First-principles data

Compound & Space group & Method & Result & experimental value \\
\hline
calcium superoxide & #12 & r2SCAN & density 2.69 g/cm^3; energy relative to the most stable decomposition products 131 meV per atom; cohesive energy per atom 3.87 eV atom⁻¹; Fermi-level density of states 0.05 per eV per atom & - \\
IrPa & #63 & r2SCAN & volume 21.6 Å3/atom & - \\
AlLiO$_4$Si & #82 & r2SCAN & E$_{form}$ -2.97 eV atom⁻¹ & AlLiO4Si (phase not stated): formation enthalpy -2124.2 kJ/mol (298 K) \\
Mg2TeSe & I-42d & HSE06+D3 & calculated bandgap energy 3.45 eV & - \\
Hg$_3$SeTe$_2$ & #144 & r²SCAN+rVV10 & density 8.84 g/cm^3; energy relative to the most stable decomposition products 14 meV per atom; cohesive energy per atom 1.83 eV atom⁻¹ & - \\
potassium strontium sulfate & #166 & r²SCAN+rVV10 & density 3.40 g/cm^3; energy relative to the most stable decomposition products -14 meV per atom; cohesive energy per atom 4.81 eV atom⁻¹ & density 3.2 g/cm³ (kalistrontite) \\
Fe$_2$NbP$_2$ & #139 & r2SCAN & magnetic moment per atom 0.00 Bohr magnetons per atom & - \\
NaNi$_2$O$_6$Te & #1 & r²SCAN+rVV10 & density 5.74 g/cm^3; energy relative to the most stable decomposition products 93 meV per atom; cohesive energy per atom 4.31 eV atom⁻¹ & - \\